Calculated properties

crystal; space group; case; theory; remark; result
rock-salt ScSb; Fm-3m; (001) surface, 8.8 Å film; RPBE; -; work function φ 4.0 eV
Ga4PAsSb2; Cm; (010) surface, 6.2 Å film; rSCAN; -; ionisation energy 5.1 eV
LiAg; R-3m, no. 166; (10-10) surface, t_film = 6.8 Å; PET-OMAD-S (machine-learned potential); -; surface energy 0.7 J m⁻²
GaVC2; P1, no. 1; Ge_Ga (site 5 of 5), 1/10 substitution; DFT (PBEsol); -; substitutional energy -0.4 eV
Sc2Pt3Si2; Pbam; (010) surface, 8.7 Å film; vdW-DF-cx; -; N(E) within ~0.2 eV of EF 0.497 states/eV per atom
zinc-blende aluminum arsenide; -; Se_As, 1/16 substitution; PBE+D3; doubtful; "net spin magnetization integrated over the cell 0.124 μ_B; largest local magnetic moment (spin contribution) 0.013 μ_B"
SnGeO4; P2/c; (001) surface, 5.1 Å film; r2SCAN meta-GGA; -; CBM depth below vacuum 5.8 eV
CuAlAsI; I212121, no. 24; -; DFT (PBE); -; ΔEf -0.2 eV atom⁻¹
FeNi2; P2/m, no. 10; (001) surface, t_film = 6.0 Å; r2SCAN meta-GGA; -; magnetization M 1.5 μB per atom
BP (boron phosphide); Fmm2, no. 42; ultrathin sheet, 3 layers thick; DFT-LDA; -; cleavage energy 0.1 J m⁻²
BaNbMnAs2; I-4m2, no. 119; (100) surface, t_film = 8.0 Å; PET-OMat-S (machine-learned potential); -; surface energy 1.0 J m⁻²
ordered Hf0.5Ti0.5C; R-3m, no. 166; (10-10) surface, t_film = 5.5 Å; DFT (PBEsol); -; "mean NN distance 2.037 angstrom; vertical distance between the film's topmost and bottommost nuclei 4.295 angstrom; minimum distance between any two atoms 1.964 angstrom"